Calculated properties

Q: What does rev-vdW-DF2 give for the reaction Mo((CH3)3CN)2(N(CH3)2)2* → Mo((CH3)3CN)(N(CH3)2)2* + (CH3)3CN* on Mo(110) precovered with 2.3 (CH3)3CN per nm² (1.75 nm² surface supercell)?
A: The Mo-N distance in the transition state (breaking bond) is 3.43 Å, the magnitude of the transition state's imaginary frequency (rigid slab) is 103 cm-1, the net Bader charge on the adsorbate in the transition state is -1.32 e and the zero-point correction to the forward barrier is 0.05 eV.